Calculated properties

compound; symmetry; theory; result
HfTi₂C₃; P3̄m1, No. 164; DFT (r2SCAN); "field gradient Vzz (Hf) 1.93 ×10²¹ V/m²; field gradient's asymmetry (Hf) 0.00; quadrupole coupling size (Hf) 157 MHz; highest NQR line (Hf) 33.7 MHz; field gradient Vzz (Ti) -0.17 ×10²¹ V/m²; field gradient's asymmetry (Ti) 0.00"
Sc₁₁Ag₄Al₉; Cmmm, No. 65; DFT (r2SCAN); "field gradient Vzz (Ag) 5.21 ×10²¹ V/m²; field gradient's asymmetry (Ag) 0.89"
Mn2CrSe4; P-1; DFT (r2SCAN); "field gradient Vzz (Mn) 1.80 ×10²¹ V/m²; field gradient's asymmetry (Mn) 0.48; quadrupole coupling size (Mn) 14.4 MHz; highest NQR line (Mn) 4.14 MHz; field gradient Vzz (Cr) -0.96 ×10²¹ V/m²; field gradient's asymmetry (Cr) 0.86"
ZrTiCS; P6̄m2, No. 187; DFT (r2SCAN); "field gradient Vzz (Zr) 0.82 ×10²¹ V/m²; field gradient's asymmetry (Zr) 0.00; quadrupole coupling size (Zr) 3.51 MHz; highest NQR line (Zr) 1.05 MHz; field gradient Vzz (Ti) 0.29 ×10²¹ V/m²; field gradient's asymmetry (Ti) 0.00"
In₂AlMoO₆; R3, No. 146; r²SCAN+U; "field gradient Vzz (Al) 0.165 ×10²¹ V/m²; field gradient's asymmetry (Al) 0.01; quadrupole coupling size (Al) 0.584 MHz; highest NQR line (Al) 0.175 MHz; field gradient Vzz (Mo) 0.37 ×10²¹ V/m²; field gradient's asymmetry (Mo) 0.05"
La₂AgScSe₅; Cmc2₁, No. 36; r²SCAN+rVV10; "field gradient Vzz (Ag) 10.0 ×10²¹ V/m²; field gradient's asymmetry (Ag) 0.27; field gradient Vzz (Sc) -2.66 ×10²¹ V/m²; field gradient's asymmetry (Sc) 0.39; quadrupole coupling size (Sc) 14.1 MHz; highest NQR line (Sc) 2.98 MHz"
Fe3B; Cmcm; DFT (r2SCAN); "field gradient Vzz (B) 0.32 ×10²¹ V/m²; field gradient's asymmetry (B) 0.82; quadrupole coupling size (B) 0.319 MHz; highest NQR line (B) 0.176 MHz"
Hf4ZnInC2; P-6m2; DFT (r2SCAN); "field gradient Vzz (Zn) -13.0 ×10²¹ V/m²; field gradient's asymmetry (Zn) 0.00; quadrupole coupling size (Zn) 38.5 MHz; highest NQR line (Zn) 11.5 MHz; field gradient Vzz (In) -25.4 ×10²¹ V/m²; field gradient's asymmetry (In) 0.00"